1. dissociative ionization of gaseous Sb(SH)₂ by electron impact to give Sb(SH) + SH⁺ + 2 e⁻: PBE0-D3(BJ)//ωB97X-D3(BJ) (remark: not checked against measurements) thermochemical threshold at 0 K 12.85 eV
2. gas-phase electron-impact dissociative ionization e + PbF₃ → PbF₂⁺ + F + 2e: B2GP-PLYP-D3(BJ)//ωB97X-D3(BJ) (remark: not checked against measurements) thermochemical threshold at 0 K 12.83 eV
3. gas-phase ion-pair formation e⁻ + BCl2(SMe) → BCl2⁺ + SMe⁻ + e⁻: r²SCAN-D4//ωB97X-D3(BJ) (remark: not checked against measurements) thermochemical threshold at 0 K 10.00 eV
4. gas-phase negative ion formation via e⁻ + MoOCl₃ → MoOCl₂ + Cl⁻: B2GP-PLYP-D3(BJ)//ωB97X-D3(BJ) (remark: not checked against measurements) thermochemical threshold at 0 K -0.06 eV
5. electron-induced heterolytic cleavage BeI₂ → BeI⁺ + I⁻ in the gas phase: PBE0-D3(BJ)//ωB97X-D3(BJ) (remark: not checked against measurements) thermochemical threshold at 0 K 9.33 eV
6. the gas-phase dissociative electron attachment e⁻ + CF3OCF=CF2 → CF3O + C2F3⁻, parent molecule: perfluoro(methyl vinyl ether): PBE0-D3(BJ)//ωB97X-D3(BJ) (remark: not checked against measurements) thermochemical threshold at 0 K 2.50 eV
7. gas-phase negative ion formation via e⁻ + GaH₂Br → GaHBr + H⁻: B2GP-PLYP-D3(BJ)//ωB97X-D3(BJ) (remark: not checked against measurements) thermochemical threshold at 0 K 2.70 eV
8. gas-phase dissociative ionization e⁻ + tBu → CMe2 + CH3⁺ + 2 e⁻, parent molecule: tert-butyl radical: r²SCAN-D4//ωB97X-D3(BJ) (remark: not checked against measurements; a ground state's spin is unsure) thermochemical threshold at 0 K 14.26 eV
9. the gas-phase dissociative electron attachment e⁻ + GaCl2(StBu) → GaCl(StBu)⁻ + Cl: B2GP-PLYP-D3(BJ)//ωB97X-D3(BJ) (remark: not checked against measurements) thermochemical threshold at 0 K 1.66 eV
10. the gas-phase dissociative electron attachment e⁻ + AsHMe → AsMe⁻ + H: r²SCAN-D4//ωB97X-D3(BJ) (remark: not checked against measurements) thermochemical threshold at 0 K 2.18 eV
11. electron-induced heterolytic cleavage GeF(OH)₃ → Ge(OH)₃⁺ + F⁻ in the gas phase: PBE0-D3(BJ)//ωB97X-D3(BJ) (remark: not checked against measurements) thermochemical threshold at 0 K 9.78 eV
12. gas-phase ion-pair formation e⁻ + pyrrolidine → C4H8N⁺ (SMILES [CH]1CCCN1) + H⁻ + e⁻: r²SCAN-D4//ωB97X-D3(BJ) (remark: not checked against measurements) thermochemical threshold at 0 K 8.30 eV